Simulation summary

Compound & Symmetry & Method & Result \\
\hline
Rb2Ni2US4 & C2/m & r2SCAN meta-GGA & volume 22.9 Å^3/atom \\
CoP$_{2}$Ti$_{6}$ & P$\bar{6}$2m, No. 189 & r2SCAN meta-GGA & Bader volume averaged over Ti sites 11.4 Å^3; Bader volume averaged over Co sites 20.2 Å^3; Bader volume averaged over P sites 21.6 Å^3 \\
TlAc2OsO8 & P-1 & r²SCAN shifted to the HSE06 gap & calculated absorption threshold measured from the band-gap energy 0.11 eV; energy at which direct absorption first reaches 10 per micrometre 2.11 eV; absorption coefficient at 589 nm from direct transitions 9.9 per μm; limiting efficiency of a 0.5-micrometre-thick solar cell based on the direct absorption spectrum 24.9 % \\
GaNa$_{3}$O$_{6}$Rh$_{2}$ & C2/m, No. 12 & r2SCAN meta-GGA & occupation n_2p per O atom 5.0; centre of gravity of the occupied O 2p states with respect to the top of the valence band -3.93 eV \\
LaRhSc & P4/nmm, No. 129 & r2SCAN meta-GGA & plasma frequency ω$_{p}$ 3.91 eV; square root of the mean-square Fermi velocity 3.48 ×10⁵ m/s; interconnect figure of merit ρλ 11.8 ×10⁻¹⁶ Ω m²; lowest Drude plasma frequency 3.49 eV; maximum Drude plasma frequency 4.64 eV; best-axis ρλ 9.27 ×10⁻¹⁶ Ω m² \\
CrF$_{6}$LiMn & P$\bar{3}$1c, No. 163 & r²SCAN+U & occupation n_3d per Mn atom 5.1; centre of gravity of the occupied Mn 3d states with respect to the top of the valence band -1.67 eV; occupation n_3d per Cr atom 3.9; centre of gravity of the occupied Cr 3d states with respect to the top of the valence band -2.68 eV; occupation n_2p per F atom 5.7; centre of gravity of the occupied F 2p states with respect to the top of the valence band -4.32 eV \\
Tl2PbS2 & P-3m1 & r²SCAN+rVV10 & partial DOS of Tl 6s states at E$_{F}$ per eV and Tl atom 0.002; partial DOS of Tl 6p states at E$_{F}$ per eV and Tl atom 0.007; partial DOS of Pb 6s states at E$_{F}$ per eV and Pb atom 0.002; partial DOS of Pb 6p states at E$_{F}$ per eV and Pb atom 0.005; partial DOS of S 3p states at E$_{F}$ per eV and S atom 0.005 \\
CaFH$_{2}$Rb & P4/mmm, No. 123 & r2SCAN meta-GGA & energy separation ΔE to the next valence band 0.00 eV \\
In$_{3}$Na$_{7}$Se$_{8}$ & P$\bar{1}$, No. 2 & r²SCAN+rVV10 & occupation n_5s per In atom 1.0; centre of gravity of the occupied In 5s states with respect to the top of the valence band -5.69 eV; occupation n_5p per In atom 1.6; occupation n_4p per Se atom 4.9; centre of gravity of the occupied Se 4p states with respect to the top of the valence band -1.49 eV \\
GeNiSr$_{2}$ & R3m, No. 160 & r²SCAN+rVV10 & wavelength of the reflectance dip 560 nm; reflectivity at the bottom of the spectral dip 36 % \\
Fe$_{2}$I$_{8}$Pd & C2/m, No. 12 & r²SCAN+U+rVV10 & E$_{hull}$ 95 meV per atom; theoretical density 4.84 g/cm3; DFT+SOC formation energy -0.208 eV/atom \\
Ag$_{2}$Cl$_{8}$NpSr & P$\bar{1}$, No. 2 & r²SCAN+rVV10 & net magnetization 0.25 μ_B/atom \\